Simulation summary

formula, system, theory, remark, shortest edge of the pseudocubic cell [Å], middle edge of the pseudocubic cell [Å], longest edge of the pseudocubic cell [Å]
AFE Pbca HfO2 containing substitutional N (3.12% of anion sites) and compensating O vacancies (1.56% of O sites), "Hf32O61N2 supercell, zero stress", LDA, not checked against measurements, 4.955, 5.021, 5.174
tetragonal (P42/nmc) Hf0.5Zr0.5O2 with Ge on 18.8% of the cation sites, "stress-free, one quasi-random Hf13Zr13Ge6O64 cell", r2SCAN+rVV10, "not checked against measurements; the tetragonal cell is distorted, and is tetragonal only on average", 4.992, 5.032, 5.257
non-polar orthorhombic (Pbcn) HfO2 with uncompensated vacancies on 1.56% of the O sites, "clamped to the polar phase's (001) plane at -2% biaxial strain, in its own lowest orientation, Hf32O63 cell", PBEsol, not checked against measurements, 4.916, 5.122, 5.716
Pbca-phase HfO2:V (V on 12.5% of cation sites) with compensating cation vacancies on 3.12% of cation sites, "σ = 0, single SQS configuration, Hf27V4O64", PBEsol, not checked against measurements, 4.943, 5.036, 5.189
6.25 cat.% Sn-doped tetragonal HfO2 (P42/nmc) with 3.12% uncompensated O vacancies per O site, "σ = 0, single SQS configuration, Hf30Sn2O62", r2SCAN+rVV10, not checked against measurements, 5.057, 5.062, 5.191
antipolar orthorhombic (Pbca) Hf0.5Zr0.5O2 with In on 12.5% of the cation sites and Nb on 12.5% of the cation sites, "stress-free, one quasi-random Hf12Zr12In4Nb4O64 cell", LDA, not checked against measurements, 4.957, 5.015, 5.184
monoclinic (P21/c) ZrO2 with Ca on 9.38% of the cation sites and compensating vacancies on 4.69% of the O sites, "stress-free, one quasi-random Zr29Ca3O61 cell", PBEsol, not checked against measurements, 5.169, 5.195, 5.320
"ZrO2 with the monoclinic P21/c structure, Ba acceptors on 3.12% of the cation sublattice, O-site vacancies (1.56%) providing charge compensation", "on a (001) polar-phase template at +2% epitaxial strain, in its own energetically favored orientation, one Zr31BaO63 quasirandom configuration", r2SCAN, not checked against measurements, 5.176, 5.182, 5.414